1. VIBr<sub>2</sub> (P-1), bands: r2scan: r2SCAN bandwidth W of the frontier d manifold 0.69 eV, t<sub>max</sub> (frontier d bands) 0.126 eV, dimensionality of the network of ions linked by large transfer integrals 2, on-site energy spread within the frontier d manifold 0.08 eV